* Ni6Co3Cu2Al [Immm]: PBEsol volume per atom 11 Å³ per atom
* V3RuNi3Si5 [R3m, #160], Cr_V (site 2 of 3), 1/9 substitution: r2SCAN+rVV10 (remark: doubtful: it includes the strain energy of another functional's geometry) substitution energy 0.7 eV
* KAsSeO6 (11-20) [P312, #149], 4.8 Å thick: HSE12s calculated energy band gap 5.2 eV
* Mo4AlS8 [F-43m, #216], W_Mo, 1/8 substitution: PBEsol N(E) within ~0.4 eV of EF 0.518 states/eV per atom, DOS spin polarization near EF -3.61 %, total spin moment per cell 0.732 μ_B, largest atomic spin magnetic moment 0.079 μ_B